Simulation summary

compound	space group	system	method	remark	result
TiSiC2	R3m	(0001) biaxial strain, ε = -0.75%	PET-OMat-S+D3(BJ) (machine-learned potential)	-	lowest zone-center optical phonon frequency (negative if imaginary) 145.6 1/cm
fluorite PrO2	Fm-3m	12 GPa	PBEsol+U	-	lowest zone-center optical phonon frequency (negative if imaginary) 298.7 1/cm
B2 RuAl	-	(001) biaxial strain, ε = -1.2%	GGA-PBEsol	-	lowest zone-center optical phonon frequency (negative if imaginary) 328.6 1/cm
beta-GaS	P63/mmc	-2.25% equibiaxial strain in (0001), other strain components zero	PBE+D3	-	lowest zone-center optical phonon frequency (negative if imaginary) 24.08 1/cm
MgFeF4	Cmmm	-0.75% uniaxial strain along [001]	GGA-PBEsol	doubtful	lowest zone-center optical phonon frequency (negative if imaginary) -56.05 1/cm
PtNiCu3	P3m1	-	PET-OMat-S (machine-learned potential)	-	lowest zone-center optical phonon frequency (negative if imaginary) 72.95 1/cm
Co-Ni-Pd compound CoNi2Pd	P3m1	-	MACE-MPA-0 (machine-learned potential)	-	lowest zone-center optical phonon frequency (negative if imaginary) 88.31 1/cm
zirconium oxide (ZrO2)	P42/nmc	uniaxial strain ε = +2% along [001]	PW91	-	lowest zone-center optical phonon frequency (negative if imaginary) 65.20 1/cm
copper niobium oxide (Cu2Nb2O7)	C2	-	CHGNet 0.3.0 (machine-learned potential)	-	lowest zone-center optical phonon frequency (negative if imaginary) 34.39 1/cm
Ti-W compound TiW	Cmmm	(010) biaxial strain, ε = +1%	EAM (force field)	-	lowest zone-center optical phonon frequency (negative if imaginary) 101.0 1/cm
Pb2CGe	P-4m2	-	GGA-PBEsol	-	lowest zone-center optical phonon frequency (negative if imaginary) 37.47 1/cm
cassiterite (SnO2)	-	(001) biaxial strain, ε = +1%	PBE+D3	-	lowest zone-center optical phonon frequency (negative if imaginary) 93.22 1/cm
anduoite (RuAs2)	-	(001) biaxial strain, ε = +0.8%	MACE-MPA-0 (machine-learned potential)	-	lowest zone-center optical phonon frequency (negative if imaginary) 114.8 1/cm
MoSeTe	-	2D form, uniaxial Δa/a_0 = +1.5%, with a the shortest lattice vector	GGA-PBE	-	lowest zone-center optical phonon frequency (negative if imaginary) 132.6 1/cm
InAlAsBi	R3m	-	GGA-PBEsol	-	lowest zone-center optical phonon frequency (negative if imaginary) 35.85 1/cm
ordered GeZr0.5Ti0.5O3	I4mm	-	GGA-PBE	-	lowest zone-center optical phonon frequency (negative if imaginary) -175.0 1/cm; average ε_∞ 5.593; long-wavelength refractive index n_∞ averaged over polarisation directions 2.365; double refraction (n_e − n_o) -0.046
Ag-Sn compound Ag3Sn	Pm-3m	-	GGA-PBEsol	-	lowest zone-center optical phonon frequency (negative if imaginary) 90.29 1/cm
Cu-In compound CuIn2	P-3m1	4 GPa	r²SCAN	-	lowest zone-center optical phonon frequency (negative if imaginary) 63.38 1/cm
ordered Hf0.5Zr0.25Ti0.25Se2	I-42m	-	SevenNet-0 (machine-learned potential)	-	lowest zone-center optical phonon frequency (negative if imaginary) 31.99 1/cm
Ag2PdPbO4	I-4m2	-	SevenNet-l3i5 (machine-learned potential)	-	lowest zone-center optical phonon frequency (negative if imaginary) -205.0 1/cm
Li-Na-Bi compound Li2NaBi	Fm-3m	-	PET-OMAD-S+D3(BJ) (machine-learned potential)	-	lowest zone-center optical phonon frequency (negative if imaginary) 145.8 1/cm
Co-Cu-Ag-Cd compound CoCu3AgCd3	P4mm	-	PET-OMat-S (machine-learned potential)	not the ground state	lowest zone-center optical phonon frequency (negative if imaginary) 63.99 1/cm
ordered Sn0.5Ge0.5O2	Cmmm	(001) biaxial strain, ε = +1%	rigid-ion Morse (force field)	-	lowest zone-center optical phonon frequency (negative if imaginary) 168.0 1/cm
MoSi2-type Au2Al	I4/mmm	uniaxial strain ε = -1% along [001]	EAM (force field)	-	lowest zone-center optical phonon frequency (negative if imaginary) 95.06 1/cm
palladium ruthenium silicide (PdRuSi)	P-62m	-	PET-OMat-S (machine-learned potential)	-	lowest zone-center optical phonon frequency (negative if imaginary) 53.51 1/cm
cerium zirconium oxide (Ce2ZrO6)	P-3m1	-	GGA-PBE	-	lowest zone-center optical phonon frequency (negative if imaginary) 44.33 1/cm; average ε_∞ 7.370; long-wavelength refractive index n_∞ averaged over polarisation directions 2.715
ordered ZnS0.5Te0.5	P-4m2	-	PET-OMat-S (machine-learned potential)	-	lowest zone-center optical phonon frequency (negative if imaginary) 62.82 1/cm
ordered CuGa0.5Al0.5O2	P-3m1	-	GGA-PBE	-	lowest zone-center optical phonon frequency (negative if imaginary) 61.00 1/cm; average ε_∞ 5.643; long-wavelength refractive index n_∞ averaged over polarisation directions 2.375
ZnAl2	P-3m1	-1% biaxial strain in the (0001) plane	r²SCAN	doubtful: the k-mesh, or the interpolation on it, may be too coarse	lowest zone-center optical phonon frequency (negative if imaginary) 98.82 1/cm
CsTlIBr	P4/mmm	-	LDA	-	lowest zone-center optical phonon frequency (negative if imaginary) -42.40 1/cm
ordered ZnGe0.25Si0.75Sb2	P-4	-	MACE-MPA-0+D3(BJ) (machine-learned potential)	-	lowest zone-center optical phonon frequency (negative if imaginary) 38.38 1/cm
LaIrGe3	I4mm	at 4 GPa	MACE-MPA-0 (machine-learned potential)	-	lowest zone-center optical phonon frequency (negative if imaginary) 88.26 1/cm